Simulation summary

Within DFT (PBEsol), Al$_{5}$As$_{2}$Sb$_{3}$ [R$\bar{3}$m] (under uniaxial strain of +2% in the [0001] direction) is found to have a density of states within about 0.2 eV of the Fermi level of 0.380 states/eV per atom, an energy relative to the unstrained cell of 2.042 meV/atom and a uniaxial stress, positive in tension of 1.596 GPa.

Within MS1, CoNi$_{4}$Al$_{5}$ [P3m1] (at 2 gigapascals) is found to have a density of states within about 0.2 eV of the Fermi level of 0.533 states/eV per atom, a spin polarisation near the Fermi level of -20.95 % and a largest spin moment on one atom of 1.507 μB.

Nb$_{7}$Sn [I4/mmm] ((110)-plane biaxial strain: +1.2%) was studied in r2SCAN meta-GGA, where its density of states within about 0.2 eV of the Fermi level equals 1.147 states/eV per atom, its energy relative to the unstrained cell equals 3.421 meV/atom and its mean in-plane stress, positive in tension equals 2.390 GPa.

V$_{5}$AuC$_{2}$ [Immm] was studied in BEEF-vdW, where its density of states within about 0.2 eV of the Fermi level equals 0.726 states/eV per atom.

Ta$_{5}$Pd$_{2}$ [I4/mmm] was studied in DFT (PBEsol), where its density of states within about 0.2 eV of the Fermi level equals 0.821 states/eV per atom.

Within rev-vdW-DF2, PtTaF$_{6}$ [C2/m] ((100)-plane biaxial strain: -1.2%) is found to have a density of states within about 0.2 eV of the Fermi level of 0.499 states/eV per atom, an energy relative to the unstrained cell of 0.628 meV/atom and a mean in-plane stress, positive in tension of -0.428 GPa.

Within DFT (PBEsol), TiTa$_{2}$Mo [Fm$\bar{3}$m] is found to have a density of states within about 0.2 eV of the Fermi level of 1.437 states/eV per atom, a mean Fermi velocity of 4.614 10⁵ m/s, a shear modulus (Hill average) of 62.46 GPa, a Young's modulus (Hill average) of 169.8 GPa, an energy relative to the Immm structure of 19.85 meV/atom and a Poisson's ratio (Hill average) of 0.359.

TaV$_{2}$Si$_{6}$ [C222] ((001)-plane biaxial strain: -1.5%) was studied in r²SCAN+rVV10, where its density of states within about 0.2 eV of the Fermi level equals 0.468 states/eV per atom.

Ta2Pt2SiGe [Pm] was studied in AM05, where its density of states within about 0.2 eV of the Fermi level equals 0.361 states/eV per atom.

BaIrSn [P4/nmm] was studied in BLYP, where its density of states within about 0.2 eV of the Fermi level equals 0.633 states/eV per atom.

Within revTPSS, Ti$_{2}$SiGe [Pmmm] is found to have a density of states within about 0.2 eV of the Fermi level of 0.585 states/eV per atom and a mean Fermi velocity of 3.679 10⁵ m/s.

Within DFT (PBEsol), MnNi$_{3}$Se$_{2}$S$_{2}$ [Cmm2] is found to have a density of states within about 0.2 eV of the Fermi level of 0.540 states/eV per atom.

Ti$_{3}$NbSi$_{2}$ [Fmm2] (cell parameters taken from ZrTi$_{3}$Si$_{2}$) was studied in DFT (PBEsol), where its density of states within about 0.2 eV of the Fermi level equals 0.594 states/eV per atom.

Within BEEF-vdW, UIrSb [F$\bar{4}$3m] is found to have a density of states within about 0.2 eV of the Fermi level of 2.223 states/eV per atom, a mean Fermi velocity of 0.606 10⁵ m/s, a spin polarisation near the Fermi level of 99.02 %, a shear modulus (Hill average) of 36.88 GPa, a Young's modulus (Hill average) of 100.2 GPa and an elastic constant C11 of 182.1 GPa.

W3Ir2Ni [P4/mmm] was studied in HSE06 hybrid DFT, where its density of states within about 0.2 eV of the Fermi level equals 0.435 states/eV per atom, its shear modulus (Hill average) equals 179.9 GPa, its Young's modulus (Hill average) equals 458.4 GPa, its elastic constant C11 equals 694.3 GPa, its elastic constant C12 equals 110.6 GPa and its elastic constant C13 equals 226.5 GPa.

SrO$_{4}$ [P2/m] (cell parameters taken from CaO$_{4}$) was studied in DFT-LDA, where its density of states within about 0.2 eV of the Fermi level equals 0.905 states/eV per atom.

Within SCAN, LaYMgAl [P4mm] (on the lattice of LaYAgAl) is found to have a density of states within about 0.2 eV of the Fermi level of 0.728 states/eV per atom.

Ta$_{4}$N$_{5}$ [I4/m] (under uniaxial strain of -4.5% in the [100] direction) was studied in DFT (PBEsol), where its density of states within about 0.2 eV of the Fermi level equals 0.177 states/eV per atom, its energy relative to the unstrained cell equals 41.59 meV/atom and its uniaxial stress, positive in tension equals -27.34 GPa.

Zr$_{3}$TiIn$_{2}$C$_{2}$ [P3m1] was studied in WC, where its density of states within about 0.2 eV of the Fermi level equals 0.296 states/eV per atom.

MnAu$_{4}$Mg$_{3}$ [I4/mmm] ((001)-plane biaxial strain: +2.25%) was studied in DFT (PBEsol), where its density of states within about 0.2 eV of the Fermi level equals 0.359 states/eV per atom, its spin polarisation near the Fermi level equals -17.82 %, its largest spin moment on one atom equals 3.826 μB, its energy relative to the unstrained cell equals 4.583 meV/atom and its mean in-plane stress, positive in tension equals 1.526 GPa.

W2Co3Ag3 [Amm2] (at 7.5 GPa) was studied in MS2, where its density of states within about 0.2 eV of the Fermi level equals 0.962 states/eV per atom.

Ti$_{3}$Pd$_{2}$PtIn$_{3}$ [P$\bar{6}$2m] (under uniaxial strain of +1.2% in the [0001] direction) was studied in r2SCAN meta-GGA, where its density of states within about 0.2 eV of the Fermi level equals 0.406 states/eV per atom, its spin polarisation near the Fermi level equals 24.64 %, its largest spin moment on one atom equals 0.591 μB, its energy relative to the unstrained cell equals 1.032 meV/atom and its uniaxial stress, positive in tension equals 1.209 GPa.

Within r2SCAN meta-GGA, CoPd$_{4}$Zn [P4/mmm] (at 3 gigapascals) (remark: doubtful: the cell isn't fully relaxed) is found to have a density of states within about 0.2 eV of the Fermi level of 0.649 states/eV per atom, a spin polarisation near the Fermi level of -55.97 %, a largest spin moment on one atom of 2.309 μB and an orbital moment of the most magnetic element of 0.092 μB.

Within DFT (PBEsol), RuNi$_{5}$ [Amm2] is found to have a density of states within about 0.2 eV of the Fermi level of 1.772 states/eV per atom, a spin polarisation near the Fermi level of -44.28 % and a largest spin moment on one atom of 0.749 μB.

Within vdW-DF3-opt2, MgAu$_{5}$Ag$_{2}$ [I4/mmm] is found to have a density of states within about 0.2 eV of the Fermi level of 0.287 states/eV per atom.

Within WC, V7Ni [I4/mmm] is found to have a density of states within about 0.2 eV of the Fermi level of 0.990 states/eV per atom.

Hf5ZrZn2O2 [Amm2] (at 4 GPa) was studied in HSE06 hybrid DFT, where its density of states within about 0.2 eV of the Fermi level equals 0.385 states/eV per atom.

Ta$_{4}$AlW$_{5}$ [P4/mmm] ((100)-plane biaxial strain: -1.2%) was studied in DFT (PBEsol), where its density of states within about 0.2 eV of the Fermi level equals 0.690 states/eV per atom, its energy relative to the unstrained cell equals 5.529 meV/atom and its mean in-plane stress, positive in tension equals -4.786 GPa.

Within DFT (PBEsol), KCu$_{4}$S$_{3}$ [P4/mmm] ((001)-plane biaxial strain: +1%) is found to have a density of states within about 0.2 eV of the Fermi level of 0.477 states/eV per atom, an energy relative to the unstrained cell of 0.800 meV/atom and a mean in-plane stress, positive in tension of 0.678 GPa.

In$_{2}$Al$_{2}$NSb$_{3}$ [Pmm2] was studied in HSE06 hybrid DFT, where its density of states within about 0.2 eV of the Fermi level equals 0.058 states/eV per atom.

CuSiO3 [R-3] was studied in r2SCAN meta-GGA, where its density of states within about 0.2 eV of the Fermi level equals 0.543 states/eV per atom, its spin polarisation near the Fermi level equals -100 % and its largest spin moment on one atom equals 0.662 μB.

SrPt$_{2}$SnGe [P4/nmm] was studied in r2SCAN meta-GGA, where its density of states within about 0.2 eV of the Fermi level equals 0.430 states/eV per atom.